DFT results

Compound & Space group & Functional & Result \\
\hline
Mg2Ag2Au3 & C2/m & r2SCAN & interband ε2 (0.5 eV) 105; interband ε2 (0.75 eV) 68; interband ε2 (1 eV) 37; interband ε2 (1.25 eV) 24; interband ε2 (1.5 eV) 14; interband ε2 (2 eV) 6.7 \\
Ga$_{10}$Os$_3$Er$_2$ & P4/mbm, tetragonal & r2SCAN & interband ε2 (0.5 eV) 45; interband ε2 (0.75 eV) 20; interband ε2 (1 eV) 19; interband ε2 (1.25 eV) 22; interband ε2 (1.5 eV) 17; interband ε2 (2 eV) 16 \\
SnRh$_4$Sb & Cmcm, orthorhombic & r2SCAN & interband ε2 (0.5 eV) 42; interband ε2 (0.75 eV) 43; interband ε2 (1 eV) 37; interband ε2 (1.25 eV) 38; interband ε2 (1.5 eV) 37; interband ε2 (2 eV) 29 \\
MgAgAu14 & P4/mmm & r2SCAN & interband ε2 (0.5 eV) 63; interband ε2 (0.75 eV) 22; interband ε2 (1 eV) 10; interband ε2 (1.25 eV) 5.9; interband ε2 (1.5 eV) 3.8; interband ε2 (2 eV) 1.9 \\
NbFe2Pt3 & P4/mmm & r2SCAN & interband ε2 (3 eV) 18; interband ε2 (5 eV) 8.2 \\
Zn$_8$IrRh$_2$ & Immm, orthorhombic & r2SCAN & interband ε2 (3 eV) 10; interband ε2 (5 eV) 9.8 \\
CrSi$_2$ (chromium disilicide) & I4/mmm, tetragonal & r2SCAN & interband ε2 (3 eV) 19; interband ε2 (5 eV) 36 \\
YRuPdSi2 & I-4m2 & r2SCAN & interband ε2 (0.5 eV) 43; interband ε2 (0.75 eV) 36; interband ε2 (1 eV) 34; interband ε2 (1.25 eV) 26; interband ε2 (1.5 eV) 24; interband ε2 (2 eV) 19 \\
Al$_4$Ag & I4/m, tetragonal & r2SCAN & interband ε2 (3 eV) 12; interband ε2 (5 eV) 2.1 \\
PbZn$_2$As$_2$ & P-3m1, trigonal & r2SCAN & interband ε2 (3 eV) 26; interband ε2 (5 eV) 7.5 \\
InIr$_4$Sb$_{12}$ & Im-3, cubic & r2SCAN & interband ε2 (0.5 eV) 14; interband ε2 (0.75 eV) 12; interband ε2 (1 eV) 4.6; interband ε2 (1.25 eV) 5.5; interband ε2 (1.5 eV) 9.5; interband ε2 (2 eV) 18 \\
antiperovskite SnFe$_3$N & - & r2SCAN & interband ε2 (3 eV) 12; interband ε2 (5 eV) 9.6 \\
BiCaBa$_2$O$_6$ & Fm-3m, cubic & r2SCAN & interband ε2 (0.5 eV) 7.0; interband ε2 (0.75 eV) 1.4; interband ε2 (1 eV) 0.56; interband ε2 (1.25 eV) 0.28; interband ε2 (1.5 eV) 0.50; interband ε2 (2 eV) 0.03 \\
InGd$_3$N & Pm-3m, cubic & r2SCAN & interband ε2 (3 eV) 11; interband ε2 (5 eV) 7.4 \\
GaZnAgPd & F-43m, cubic & r2SCAN & interband ε2 (0.5 eV) 20; interband ε2 (0.75 eV) 5.6; interband ε2 (1 eV) 2.8; interband ε2 (1.25 eV) 1.9; interband ε2 (1.5 eV) 1.9; interband ε2 (2 eV) 3.2 \\
LaRh2As2 & C2/m & r2SCAN & interband ε2 (3 eV) 11; interband ε2 (5 eV) 9.0 \\
MgPtCuZn & F-43m & r2SCAN & interband ε2 (0.5 eV) 35; interband ε2 (0.75 eV) 65; interband ε2 (1 eV) 22; interband ε2 (1.25 eV) 11; interband ε2 (1.5 eV) 5.5; interband ε2 (2 eV) 3.2 \\
Fe$_4$HfP$_{12}$ & Im-3, cubic & r2SCAN & interband ε2 (3 eV) 20; interband ε2 (5 eV) 19 \\
TiCu2Au2 & C2/m & r2SCAN & interband ε2 (3 eV) 24; interband ε2 (5 eV) 6.2 \\
LaSbP$_2$ & Cm, monoclinic & r2SCAN & interband ε2 (0.5 eV) 11; interband ε2 (0.75 eV) 9.6; interband ε2 (1 eV) 11; interband ε2 (1.25 eV) 13; interband ε2 (1.5 eV) 19; interband ε2 (2 eV) 14 \\
SnAlAu & P4/nmm, tetragonal & r2SCAN & interband ε2 (0.5 eV) 41; interband ε2 (0.75 eV) 38; interband ε2 (1 eV) 28; interband ε2 (1.25 eV) 28; interband ε2 (1.5 eV) 29; interband ε2 (2 eV) 33 \\
Sc$_2$GeTe & P6$_3$/mmc, hexagonal & r2SCAN & interband ε2 (0.5 eV) 4.4; interband ε2 (0.75 eV) 8.5; interband ε2 (1 eV) 16; interband ε2 (1.25 eV) 15; interband ε2 (1.5 eV) 17; interband ε2 (2 eV) 15 \\
Ta$_5$P$_4$ & I4/m, tetragonal & r2SCAN & interband ε2 (3 eV) 13; interband ε2 (5 eV) 11 \\
Ni$_3$B (trinickel boride) & I-4, tetragonal & r2SCAN & interband ε2 (3 eV) 11; interband ε2 (5 eV) 7.6 \\